Simulation summary

| crystal | symmetry | case | functional | remark | result |
|---|---|---|---|---|---|
| tetragonal barium titanate | - | Na at the Ti position | DD-RSH-CAM | the perfect host is probably unstable at 0 K | minimum Na–O interatomic distance in charge state +1 2.21 Å; Na off-site displacement, q = +1 0.13 Å |
| elementary step cyclo[CCH(O)CH$_{2}$CH$_{2}$CCHCH$_{2}$CH$_{2}$]* + O* -> cyclo[CCCH$_{2}$CH$_{2}$CCH(O)CH$_{2}$CH$_{2}$]* + OH* on the Ir(100) surface | - | - | RPBE//rev-vdW-DF2 | - | transition-state energy relative to the separately adsorbed reactants 1.14 eV |
| O$_{2}$* dissociation to 2 O* on Rh(111) + 1.9 MeCp/nm² | - | 1.57 nm² cell | harmonic transition-state theory on rev-vdW-DF2 | this method missed its lab check on clean surfaces' barriers; any barrier to entering the layer is left out | log₁₀ of the reaction probability per gas-surface collision at 300 °C, without blocking by the layer 0.0 |
| pristine (110) facet of Ta | - | ordered monolayer of the alkyne C6H10 (R-C≡CH → RCC* + ½ H2, R = butyl), 4.35 molecules per nm², 1 per cell | BEEF-vdW on rev-vdW-DF2 geometries | this kind of calculation missed its lab check; such changes were mostly too negative | work function change upon coating -0.90 eV |
| GaN (gallium nitride) | - | complex formed by Li at the Ga position and Mg at the Ga position, charge -1, C1 but nearly Cs symmetry, local vibrational mode: the 2nd highest of 5, in a phonon gap | PBEsol at r²SCAN's lattice | its lab check passed, but had no case like this | harmonic frequency 453 1/cm |
| decomposition SiFN(CH$_{3}$)$_{2}$* → N(CH$_{3}$)$_{2}$* + SiF* on Si/Ti-terminated C54-structured TiSi$_{2}$(131) (axes a < b < c) | - | - | optB88-vdW//rev-vdW-DF2 | the same calculation in rev-vdW-DF2 missed its lab check | activation energy (E$_{a}$) relative to the adsorbed reactant state 0.38 eV |
| a Ga vacancy near the interface of pseudomorphic Al0.25Ga0.75N on GaN(0001) | - | 4.2 Å into the Al0.25Ga0.75N from interface 1, the Ga face, (0001), of GaN against Al0.25Ga0.75N, at a site bonded to 4 N | DFT-HSE06 | one site in one model; a metastable level; the defect moves or rebonds away from this site; a broken-symmetry spin state; this method missed its lab check | E$_{t}$ − E$_{v}$ (+2/+1), GaN 0.67 eV; CTL (+2/+1) depth below the GaN CBM 2.54 eV; E$_{t}$ − E$_{v}$ (+2/+1), Al$_{0.25}$Ga$_{0.75}$N 0.85 eV; CTL (+2/+1) depth below the Al$_{0.25}$Ga$_{0.75}$N CBM 2.87 eV |
| the reaction SiH3N(CH3)2* → N(CH3)2* + SiH3* on Si-terminated PtSi(011) (axes b < a < c) precovered with 3.8 N(CH3)2 per nm² | - | 1.58 nm² cell | rev-vdW-DF2 | - | breaking N-Si bond distance at the TS 2.04 Å; absolute value of the transition-state imaginary frequency, frozen slab 189 1/cm; Q$_{ads}$^TS (Bader, net) -0.30 e; ZPE correction to the forward barrier -0.06 eV |
| monoclinic hafnium oxide | - | complex formed by Sr at the Hf position and Ta at the Hf position, in its lowest form at each charge | DFT-r2SCAN | the supercell may bias an open shell's anisotropy; not checked against measurements | lowest diagonal component of the elastic dipole tensor in its principal axes, for charge state -2 and a Fermi level at the valence band edge (positive if it swells the crystal) 10.3 eV; intermediate principal component of the defect elastic dipole in charge state -2, Fermi energy at the valence-band maximum, positive for a defect that expands the host 14.8 eV; largest principal value of the elastic dipole tensor in charge state -2 with the Fermi level at the VBM (positive for lattice expansion) 23.6 eV |
| clean platinum (111) surface | - | reaction NH3 → NH2* + H* (dissociative adsorption), 1.07 nm² cell | rev-vdW-DF2//r²SCAN+rVV10 | r2SCAN+rVV10 missed its lab check on barriers; its electronic state is in doubt | activation energy from the adsorbed state 1.36 eV; E$_{TS}$ − E(separated reactants) 0.22 eV; reverse reaction barrier 0.13 eV |
| TaN | P-6m2 | Pd on N's site | PBEsol on r²SCAN geometries | not checked against measurements | solution energy of Pd relative to bulk Pd and N$_{2}$ 10.09 eV |
| O vacancy near the a-Al$_{2}$O$_{3}$/SnO(001) interface | - | 7.6 Å into the SnO from interface 2, at a site bonded to 4 Sn | HSE06+D3(BJ) | one site in one model; this method missed its lab check | one third of the trace of the 119Sn hyperfine tensor A, atom with the most spin, charge state +1 280.0 MHz |
| gas-phase ligand exchange Cu(dmap)2 + SiH3N(CH3)2 → Cu(N(CH3)2)(dmap) + SiH3OCH(CH2N(CH3)2)(CH3) | - | dmap: 1-dimethylamino-2-propoxide | ωB97M-V//ωB97X-D3(BJ) | not checked against measurements | Δ$_{r}$H(298 K) 57.4 kJ mol⁻¹; free enthalpy of reaction Δ$_{r}$G at 100 °C and 1 bar 44.3 kJ mol⁻¹; free enthalpy of reaction Δ$_{r}$G at 200 °C and 1 bar 41.4 kJ mol⁻¹; free enthalpy of reaction Δ$_{r}$G at 300 °C and 1 bar 38.5 kJ mol⁻¹; free enthalpy of reaction Δ$_{r}$G at 400 °C and 1 bar 35.8 kJ mol⁻¹ |
| zircon-type ZrSiO$_{4}$ | - | complex formed by Al at the Si position and interstitial H, charge -1, spin 1/2, about C1 symmetry | r²SCAN on HSE06 geometries | this charge is never the stable one | net spin magnetization summed over all Al sites 0.00 electrons; net spin magnetization summed over all H sites 0.02 electrons; net spin magnetization summed over all O sites 0.19 electrons; net spin magnetization summed over all Si sites 0.02 electrons; net spin magnetization summed over all Zr sites 0.77 electrons |
| α-cristobalite SiO2(101) with 4.9 F per nm² | - | ligand transfer F* + GaCl3 → Cl* + GaFCl2, which hands Cl to a top Si atom (originally bonded to 3 O and 1 F), 1.63 nm² cell | r²SCAN+rVV10 | not checked against measurements | reactant adsorption energy before reaction (negative means binding) -0.52 eV; overall reaction energy, separated reactants to separated products 0.89 eV; reaction energy before product desorption, relative to the separated reactants 0.22 eV; E$_{des}$ of the gaseous product 0.66 eV |
| the reaction SiH3Cl* → SiH2Cl* + H* on Ni-terminated δ-Ni2Si(100) (axes b < a < c) precovered with 13.4 Si per nm² | - | 1.05 nm² cell | harmonic transition-state theory on r²SCAN+rVV10//rev-vdW-DF2 | the same calculation in rev-vdW-DF2 missed its lab check on clean surfaces' barriers; the surface itself rearranges | log10 of the forward rate constant in s⁻¹ at 200 °C 7.7; log10 of the forward rate constant in s⁻¹ at 300 °C 8.4; log10 of the forward rate constant in s⁻¹ at 400 °C 8.9; base-10 logarithm of the per-site reverse rate constant in s⁻¹ at 300 °C and unit coverages -6.5; log10 γ at 300 °C, γ = reaction probability per gas-surface collision -3.3 |